Computed values

We ran rev-vdW-DF2 on CH3NC(CH2)NCH2 on θ-CuAl2(101), Al/Cu termination and found that its shortest C–Al bond length between adsorbate and surface is 2.05 Å, its shortest N–Al bond length between adsorbate and surface is 1.92 Å, its shortest N–Cu bond length between adsorbate and surface is 2.03 Å, its largest C-N bond length inside the adsorbate is 1.49 Å and its r(C–C) within the adsorbate is 1.43 Å.
When adsorbed cyclo[C(CH2CH3)CH2CH2CH2CH] on the Al-terminated Ni2Al3(10-11) surface is calculated with rev-vdW-DF2, the shortest C–Al bond length between adsorbate and surface is 2.03 Å and the max. C-C bond length (adsorbate) is 1.58 Å.
When CHCOH adsorbed on Al/Cu-terminated η2-CuAl(001) (axes b < c < a) is calculated with rev-vdW-DF2, the shortest C–Al bond length between adsorbate and surface is 1.97 Å, the adsorbate C–H bond length is 1.11 Å, the r(C–C) within the adsorbate is 1.36 Å, the adsorbate C–O bond length is 1.38 Å and the adsorbate O–H bond length is 0.98 Å.
We ran r²SCAN+rVV10 on GaMe3 adsorbed on bare amorphous Al2O3 (non-dissociative adsorption, θ = 0.90 nm⁻²) (remark: partly dissociated, with a bond stretched by over 18%; one small patch, and a learned potential made the glass; at best metastable, as a reacted form is lower in r2SCAN+rVV10) and found that its shortest bond from adsorbate C to surface Al is 2.03 Å, its shortest bond from adsorbate Ga to surface O is 1.91 Å and its largest Ga-C bond length change, adsorbed minus free molecule is 0.476 Å.
When Sc(MeCp)3 adsorbed on Al/Sc-terminated Al3Sc(111) precovered with 15.3 Al per nm² (lateral cell area: 2.03 nm²) is calculated with rev-vdW-DF2 (remark: the surface itself rearranges), the shortest C–Al bond length between adsorbate and surface is 2.22 Å, the largest Sc-C bond length inside the adsorbate is 2.50 Å and the max. C-C bond length (adsorbate) is 1.50 Å.
We ran rev-vdW-DF2 on CH3C(CH2)CH2 adsorbate on NiAl(100), Al-terminated and found that its shortest C–Al bond length between adsorbate and surface is 2.02 Å and its max. C-C bond length (adsorbate) is 1.55 Å.